Simulation summary

RPBE+D3+SOC gives rhombohedral silver aluminate [R3m] an effective mass of electrons of 0.32 mₑ. PBE predicts that tetragonal ordered InP₀.₅As₀.₅ [P-4m2] (ε_biax = +3% in the (001) plane) has a volume of 29 A^3/atom. r²SCAN gives trigonal Al₂ScLaO₆ [P-3m1] a calculated Eg^dir of 4.391 eV. PBEsol predicts that orthorhombic ordered Ge₀.₅Sn₀.₅O₂ [Cmmm] (uniaxial strain ∥ [010]: -1.5%) has a volume of 11 A^3/atom. MACE-MPA-0 (machine-learned potential) gives Al3In [Pm-3m] a B0 of 54 GPa. PET-MAD-S 1.6 (machine-learned potential) gives tetragonal Hf₂Ta₃C₅ [I4/mmm] a volume of 12 A^3/atom. PBE gives tetragonal magnesium chloride [P4₂/mnm] a crystal density of 2.345 g cm⁻³, an avg. NN distance rNN of 2.499 Å, a unit-cell edge length a of 6.012 Å, a c-axis length of 3.730 Å and an average of the 3 shortest interatomic distances from the Cl site of 2.529 Å. Measurements on MgCl2 (hexagonal, R-3m) find a density of 2320 kg/m³ (298 K). r²SCAN gives hexagonal CuCaP [P6₃/mmc] (uniaxial strain ∥ [0001]: +1.5%) a ⟨ε⊥⟩ of -0.232 %. PBE gives trigonal WZrGe [P3m1] a lowest zone-center optical phonon frequency (negative if imaginary) of 126.9 1/cm. PBE0 gives a nanosheet of gallium(II) sulfide (+1.2% equibiaxial in-plane strain) a calculated E_gap of 3.6 eV. SevenNet-l3i5 (machine-learned potential) predicts that HfZrO4 [P21/m] has a formation energy of -3.4 eV/atom. optB88-vdW gives rhombohedral PbSb₂Te₄ [R-3m] (ε_biax = +1.5% in the (0001) plane) a calculated E_gap of 0.2 eV.